compound	symmetry	system	method	remark	ΔEb for hole capture, q = -1 (classical, from potential energy curves along the configuration coordinate) [eV]	Marcus barrier height for hole trapping at the defect with charge -1 [eV]
monoclinic ZrO2	P21/c	Mn on Zr's site, net spin 3 μB at charge 0 and 4 μB at charge -1	HSE06	the host also self-traps holes; such barriers missed their lab check, and real ones can be far lower	0.11	0.06
4H-silicon carbide	-	Al–Al defect pair (Al_Si–Al_Si), both defects at cubic (k) sites of the Si sublattice, net magnetic moment 2 μB at q = 0 and 1 μB at q = -1, not the lowest-energy form but a metastable one at q = -1	HSE06	the spin is unsure; from an extrapolated curve; such barriers missed their lab check, and real ones can be far lower	0.00	0.00